Computed values

formula, functional, remark, result
bond-breaking step that turns adsorbed AlF2I into adsorbed AlFI plus fluorine adatom on Al/Rh-terminated RhAl(110), r2SCAN+rVV10//rev-vdW-DF2, the same calculation in rev-vdW-DF2 missed its lab check; a pose with a barely broken bond is lower, activation energy (Ea) relative to the adsorbed reactant state 0.67 eV
*SiF2 → *SiF + *F over Mo(111), optB88-vdW//rev-vdW-DF2, the same calculation in rev-vdW-DF2 missed its lab check, activation energy (Ea) relative to the adsorbed reactant state 0.25 eV; transition-state energy relative to the gas-phase reactant -2.64 eV
decomposition of the RuF adsorbate to Ru and F adatoms on aluminum-terminated RuAl(100), rev-vdW-DF2, this method missed its lab check; an earlier saddle may be higher, activation energy (Ea) relative to the adsorbed reactant state 0.00 eV
CH3CH2CH2CH* → CH3CH2CH2C* + H* on the Al-terminated θ-CuAl2(001) surface, RPBE//rev-vdW-DF2, the surface itself rearranges, activation energy (Ea) relative to the adsorbed reactant state 1.44 eV